Computed values

We ran ωB97M-V//ωB97X-D3(BJ) on gaseous AlMeF2 (name: difluoro(methyl)aluminium) and found that its energy change of the cation on relaxation from the neutral geometry is -1.14 eV.
When gaseous Ge(OH)(OiPr) (name: hydroxo(isopropoxo)germanium) is calculated with ωB97M-V//ωB97X-D3(BJ), the energy change of the cation on relaxation from the neutral geometry is -0.58 eV.
When gaseous Cu(hfac)(vtms) (name: (hexafluoroacetylacetonato)(vinyltrimethylsilane)copper) is calculated with ωB97M-V//ωB97X-D3(BJ), the energy change of the cation on relaxation from the neutral geometry is -0.68 eV and the E(anion, optimized) − E(anion, neutral geometry) is -0.47 eV.
We ran ωB97M-V//ωB97X-D3(BJ) on gaseous SbF5 (name: antimony pentafluoride) and found that its energy change of the cation on relaxation from the neutral geometry is -1.44 eV and its E(anion, optimized) − E(anion, neutral geometry) is -1.47 eV.
When gaseous RuCl2Br2 (name: dibromodichlororuthenium) is calculated with ωB97M-V//ωB97X-D3(BJ), the energy change of the cation on relaxation from the neutral geometry is -0.06 eV and the E(anion, optimized) − E(anion, neutral geometry) is -1.03 eV.
When gaseous c-C5F8 (name: octafluorocyclopentene) is calculated with ωB97M-V//ωB97X-D3(BJ), the energy change of the cation on relaxation from the neutral geometry is -0.51 eV.
When gaseous Ge(NCO)4 (name: tetrakis(isocyanato)germane) is calculated with ωB97M-V//ωB97X-D3(BJ), the energy change of the cation on relaxation from the neutral geometry is -0.57 eV.
We ran ωB97M-V//ωB97X-D3(BJ) on gaseous Ga(OSiH3) (name: (siloxo)gallium) and found that its energy change of the cation on relaxation from the neutral geometry is -0.47 eV.
When gaseous InHMe (name: hydrido(methyl)indium) is calculated with ωB97M-V//ωB97X-D3(BJ), the energy change of the cation on relaxation from the neutral geometry is -1.04 eV and the E(anion, optimized) − E(anion, neutral geometry) is -0.40 eV.
We ran ωB97M-V//ωB97X-D3(BJ) on gaseous SiCl2I2 (name: dichlorodiiodosilane) and found that its energy change of the cation on relaxation from the neutral geometry is -0.48 eV and its E(anion, optimized) − E(anion, neutral geometry) is -1.25 eV.
We ran ωB97M-V//ωB97X-D3(BJ) on gaseous Si(nBu)Cl2 (name: butyldichlorosilicon) and found that its energy change of the cation on relaxation from the neutral geometry is -1.40 eV and its E(anion, optimized) − E(anion, neutral geometry) is -0.94 eV.
We ran ωB97M-V//ωB97X-D3(BJ) on gaseous Ti(C5Me5)(OMe)3 (name: trimethoxo(pentamethylcyclopentadienyl)titanium) and found that its energy change of the cation on relaxation from the neutral geometry is -0.62 eV.
We ran ωB97M-V//ωB97X-D3(BJ) on gaseous MoCl3(OMe) (name: trichloro(methoxo)molybdenum) and found that its energy change of the cation on relaxation from the neutral geometry is -0.40 eV and its E(anion, optimized) − E(anion, neutral geometry) is -0.98 eV.
When gaseous GaF2I (name: difluoroiodogallium) is calculated with ωB97M-V//ωB97X-D3(BJ), the energy change of the cation on relaxation from the neutral geometry is -0.39 eV and the E(anion, optimized) − E(anion, neutral geometry) is -1.27 eV.
When gaseous SnCl(NH2)3 (name: triamidochlorotin) is calculated with ωB97M-V//ωB97X-D3(BJ), the energy change of the cation on relaxation from the neutral geometry is -1.08 eV.
We ran ωB97M-V//ωB97X-D3(BJ) on gaseous YCl2I (name: dichloroiodoyttrium) and found that its energy change of the cation on relaxation from the neutral geometry is -0.53 eV and its E(anion, optimized) − E(anion, neutral geometry) is -0.15 eV.
We ran ωB97M-V//ωB97X-D3(BJ) on gaseous ZrCl3(dmp) (name: trichloro(3-dimethylaminopropyl)zirconium) and found that its energy change of the cation on relaxation from the neutral geometry is -1.16 eV and its E(anion, optimized) − E(anion, neutral geometry) is -0.44 eV.
We ran ωB97M-V//ωB97X-D3(BJ) on gaseous CF2ICF2I (name: tetrafluoro-1,2-diiodoethane) and found that its ΔE for cation relaxation from the neutral equilibrium structure to a rearranged structure is -0.84 eV and its negative of the anion's reorganization energy from the neutral geometry (anion fragments into a loose complex) is -1.41 eV.
We ran ωB97M-V//ωB97X-D3(BJ) on gaseous CoCp(CO) (name: carbonyl(cyclopentadienyl)cobalt) (remark: a ground state's spin is unsure) and found that its energy change of the cation on relaxation from the neutral geometry is -0.28 eV.
When gaseous GaMe2(CH2Ph) (name: (benzyl)dimethylgallium) is calculated with ωB97M-V//ωB97X-D3(BJ), the energy change of the cation on relaxation from the neutral geometry is -0.61 eV.
When gaseous AlBr3(py) (name: tribromo(pyridine)aluminium) is calculated with ωB97M-V//ωB97X-D3(BJ), the energy change of the cation on relaxation from the neutral geometry is -0.74 eV and the E(anion, optimized) − E(anion, neutral geometry) is -0.38 eV.
We ran ωB97M-V//ωB97X-D3(BJ) on gaseous Ti(OEt)2 (name: diethoxotitanium) and found that its energy change of the cation on relaxation from the neutral geometry is -0.24 eV and its E(anion, optimized) − E(anion, neutral geometry) is -0.04 eV.
When gaseous GaH2Br (name: bromodihydridogallium) is calculated with ωB97M-V//ωB97X-D3(BJ), the energy change of the cation on relaxation from the neutral geometry is -0.27 eV and the E(anion, optimized) − E(anion, neutral geometry) is -0.53 eV.
When gaseous AlCl2(AsH3) (name: (arsine)dichloroaluminium) is calculated with ωB97M-V//ωB97X-D3(BJ), the energy change of the cation on relaxation from the neutral geometry is -1.16 eV and the negative of the anion's reorganization energy from the neutral geometry (anion fragments into a loose complex) is -0.93 eV.